Simulation summary

am-InGaZnO4, O atom (bonded to 3 In and 1 Zn; 3.62 Å from the defect) at an O vacancy (charge 0; the missing O was bonded to 1 In and 3 Zn; nearest metals In at 1.5 Å, Zn at 2.0 Å, Zn at 2.1 Å, Zn at 2.2 Å and Ga at 3.9 Å) by DFT-r2SCAN (remark: such values missed their lab check; a learned potential made the glass) -> ¹⁷O NMR quadrupolar coupling parameter C_Q -2.09 MHz, asymmetry parameter of the nuclear quadrupole interaction 0.48